crystal	symmetry	case	functional	result
Zr6GeSb2	P-62m, No. 189	(10-10) surface plane, 13.0 Å film	HSE06	electronic DOS in a window of about ±0.2 eV centered on the Fermi energy 0.582 states/eV per atom
NbFeIrNi	Pmmm	Li substituting for Ni, 1 in 8	r2SCAN+rVV10	electronic DOS in a window of about ±0.4 eV centered on the Fermi energy 0.486 states/eV per atom; spin polarization P close to the Fermi level -37.06 %; total spin magnetic moment of the cell 13.85 Bohr magnetons; max. atomic spin moment ms 2.473 Bohr magnetons